- Ba4Zn2SiSb3 (Cm), (100)-oriented surface: RPBE Ea(NH3(g) dissociative adsorption, RPBE) 0.56 eV, RPBE activation energy for NH3* dissociation 0.99 eV, RPBE energy of the NH3 dissociation transition state relative to the gas-phase molecule and clean surface 0.56 eV, RPBE molecular adsorption energy of NH3 -0.43 eV, dissociative chemisorption energy of NH3 with fragments on neighbouring sites at the RPBE level -0.59 eV
- Ca2MgGa2 (P4/mbm), (201) surface: RPBE Ea(NH3(g) dissociative adsorption, RPBE) 0.55 eV, RPBE activation energy for NH3* dissociation 1.16 eV, RPBE energy of the NH3 dissociation transition state relative to the gas-phase molecule and clean surface 0.55 eV, RPBE molecular adsorption energy of NH3 -0.62 eV, dissociative chemisorption energy of NH3 with fragments on neighbouring sites at the RPBE level -0.63 eV